compound & space group & theory & result \\
\hline
CaMn5Cl12 & C2/m & r2SCAN+U+rVV10 & mean Bader charge (Ca) 1.58 e; mean Bader charge (Mn) 1.45 e; mean Bader charge (Cl) -0.74 e \\
orthorhombic Na$_{3}$Sn$_{2}$Cl$_{7}$ & Cmc2$_{1}$, No. 36 & r2SCAN+rVV10 & mean Bader charge (Na) 0.89 e; mean Bader charge (Sn) 1.32 e; mean Bader charge (Cl) -0.76 e \\
monoclinic Sr$_{6}$P$_{2}$ON & C2/m, No. 12 & r2SCAN+rVV10 & mean Bader charge (Sr) 1.33 e; mean Bader charge (P) -2.20 e; mean Bader charge (O) -1.55 e; mean Bader charge (N) -2.01 e \\
orthorhombic Ba$_{2}$MnTe$_{3}$ & Cmcm, No. 63 & r2SCAN+rVV10 & mean Bader charge (Ba) 1.42 e; mean Bader charge (Mn) 0.86 e; mean Bader charge (Te) -1.23 e \\